Simulation summary

According to r2SCAN with HSE06 band edges, O incorporated on the As sublattice in MgGa₂SiAs₄ in I4̄2m, #121 (in the growth regime where the defect forms most readily) (remark: further charges may be stable) has a ΔHf (EF = E_VBM + Eg/2) of 2.55 eV.
According to r2SCAN+rVV10 with HSE06 band edges, a vacancy on the Ag sublattice in AgCdInS₃ in Cm, #8 (in the growth regime where the defect forms most readily) (remark: further charges may be stable) has a ΔHf (EF = E_VBM + Eg/2) of 0.76 eV.
According to r2SCAN with HSE06 band edges, Be vacancy in BeCdGe2P4 in I-4 (in the growth that favours it most) (remark: further charges may be stable) has a ΔHf (EF = E_VBM + Eg/2) of 1.25 eV.
At the r2SCAN with HSE06 band edges level, Cu at an interstitial site in strontianite (SrCO₃) (in the growth regime where the defect forms most readily) shows a ΔHf (EF = E_VBM + Eg/2) of 2.71 eV.